* ZrNbC2 (zirconium niobium carbide) (R-3m, no. 166): isotropic Eliashberg theory in r²SCAN Tc (iso. Eliashberg, r2SCAN, incl. any SOC correction) 6.6 K
* potassium europium double molybdate (P-1, no. 2): r²SCAN (remark: the magnetic order is undecided) maximum local magnetic moment 5.97 Bohr magnetons, saturation magnetic polarisation Js 0.40 T, ferromagnetic stabilization energy relative to the lowest competing magnetic order -2 meV per magnetic atom
* KIrS2 (potassium iridium sulfide) (R-3m, no. 166), wavelength: 850, thickness: 1000, diameter: 20, bias: 1, gap: G0W0, bands: hse06: AMSET (on HSE06's bands) electron drift mobility in the photodiode 106.9 cm2/V·s, hole mobility in the photodiode 22.9 cm2/V·s
* V3TcB4 (vanadium technetium boride) (Pmm2, no. 25): anisotropic Eliashberg theory in r²SCAN superconducting transition temperature from anisotropic Eliashberg theory in r2SCAN, including any correction for spin-orbit coupling 0.6 K
* lithium metatantalate (Pnma, no. 62), (021) surface: r²SCAN surface energy 0.8 J/m^2
* Ca2CuAlSe4 (calcium copper aluminum selenide) (I-42m, no. 121): r²SCAN formation energy -1.3 eV atom⁻¹
* Zn2AuF5 (zinc gold fluoride) (Cmcm, no. 63): r²SCAN0 formation energy -2.1 eV atom⁻¹
* intermetallic Sc4ZnIn3 (P4/mmm, no. 123): r²SCAN calculated density 5.73 g/cc, formation energy with respect to competing phases 10 meV per atom, cohesive energy Ec 3.61 eV atom⁻¹, total density of states (TDOS) at EF 0.45 per eV per atom
* Tm3Sc2Al3O12 garnet: r²SCAN cell volume per atom 11 Å³/atom
* intermetallic ZrCoBe (Cmcm, no. 63): r²SCAN cell volume per atom 14 Å³/atom
* ThRu2Ge2 (thorium ruthenium germanide) (I4/mmm, no. 139), (116) surface: r²SCAN+rVV10 electron work function 4.0 eV
* Sc3Mg2Zr (P4/mmm): anisotropic Eliashberg theory in r²SCAN superconducting transition temperature from anisotropic Eliashberg theory in r2SCAN, including any correction for spin-orbit coupling 1.2 K
* Nb3P (P42/n): r²SCAN formation energy -0.7 eV atom⁻¹
* Ac3N2 (R-3m): r²SCAN computed band-gap energy 0.0 eV
* chalcopyrite copper aluminium ditelluride, (112) surface: r²SCAN (remark: may be polar) surface energy 0.5 J/m^2
* Ti8C4N3 (C2/m): GGA-PBEsol modulus of rigidity 182 GPa, elastic modulus 440 GPa
* ordered GaSb0.25As0.75 (P-43m, no. 215): r²SCAN+rVV10 modulus of rigidity 43 GPa, elastic modulus 107 GPa
* ordered Zr0.25Ti0.75N (Cmmm, no. 65), (201) surface: r²SCAN surface energy 1.4 J/m^2
* AgClF (C2/c, no. 15): HSE formation energy -0.8 eV atom⁻¹
* intermetallic LiPd6In8 (Pm-3m, no. 221): r²SCAN modulus of rigidity 35 GPa, elastic modulus 94 GPa
* cubic AgIn5S8: r²SCAN largest principal value of the r2SCAN BTE lattice thermal conductivity tensor at 300 K 2.29 W/(m K)
* Ba2UN3 (Cmme): Meep, on r²SCAN with the gap of HSE06 wire-grid polarisation extinction ratio for 193 nm light 38.2 dB, wire grid polarizer transmission (193 nm) 28 %
* Ni8Ge (I4/mmm): r²SCAN+rVV10 magnetic moment 0.5 μ_B/atom
* intermetallic Ni5Al6 (Immm, no. 71): r²SCAN bulk modulus 158 GPa